Calculated properties

- non-crystalline (Ga₂O₃)₀.₄₉₂(In₂O₃)₀.₁₂₁(ZnO)₀.₂₁(SiO₂)₀.₁₇₇: r2SCAN+rVV10 (remark: a learned potential made the glass) harmonic heat capacity (100 K) 0.205 J/(g K), harmonic heat capacity (150 K) 0.301 J/(g K), harmonic heat capacity (200 K) 0.376 J/(g K), harmonic heat capacity (250 K) 0.434 J/(g K), harmonic heat capacity (300 K) 0.478 J/(g K), harmonic heat capacity (400 K) 0.537 J/(g K)
- non-crystalline B₆₁H₂₃N₁₆ (ρ = 2.078 g/cm³): r2SCAN+rVV10 (remark: a learned potential made the glass) harmonic heat capacity (100 K) 0.170 J/(g K), harmonic heat capacity (150 K) 0.372 J/(g K), harmonic heat capacity (200 K) 0.610 J/(g K), harmonic heat capacity (250 K) 0.855 J/(g K), harmonic heat capacity (300 K) 1.08 J/(g K), harmonic heat capacity (400 K) 1.46 J/(g K)
- non-crystalline As₄₈Sb₁₄Se₃₈ (at.%): r2SCAN+rVV10 (remark: a learned potential made the glass) harmonic heat capacity (500 K) 0.295 J/(g K), harmonic heat capacity (600 K) 0.297 J/(g K)
- amorphous Sn46In27Al16Zn11 oxide: r2SCAN+rVV10 (remark: a learned potential made the glass) harmonic heat capacity (100 K) 0.168 J/(g K), harmonic heat capacity (150 K) 0.252 J/(g K), harmonic heat capacity (200 K) 0.318 J/(g K), harmonic heat capacity (250 K) 0.368 J/(g K), harmonic heat capacity (300 K) 0.405 J/(g K), harmonic heat capacity (400 K) 0.452 J/(g K)
- non-crystalline (SiO₂)₀.₇₅₈(Bi₂O₃)₀.₂₄₂: r2SCAN+rVV10 (remark: a learned potential made the glass) harmonic heat capacity (500 K) 0.458 J/(g K), harmonic heat capacity (600 K) 0.481 J/(g K)
- non-crystalline Sb₂₉Se₃₃S₃₈ (at.%): r2SCAN+rVV10 (remark: a learned potential made the glass) harmonic heat capacity (500 K) 0.331 J/(g K), harmonic heat capacity (600 K) 0.334 J/(g K)
- non-crystalline 80TeO₂·15Li₂O·5TiO₂: r2SCAN+rVV10 (remark: a learned potential made the glass) harmonic heat capacity (100 K) 0.203 J/(g K), harmonic heat capacity (150 K) 0.286 J/(g K), harmonic heat capacity (200 K) 0.348 J/(g K), harmonic heat capacity (250 K) 0.394 J/(g K), harmonic heat capacity (300 K) 0.427 J/(g K), harmonic heat capacity (400 K) 0.471 J/(g K)
- non-crystalline Si₀.₅₈Y₀.₂₈B₀.₁₄O₀.₇₅₁N₀.₆₉₃: r2SCAN+rVV10 (remark: a learned potential made the glass) harmonic heat capacity (100 K) 0.199 J/(g K), harmonic heat capacity (150 K) 0.320 J/(g K), harmonic heat capacity (200 K) 0.423 J/(g K), harmonic heat capacity (250 K) 0.510 J/(g K), harmonic heat capacity (300 K) 0.581 J/(g K), harmonic heat capacity (400 K) 0.686 J/(g K)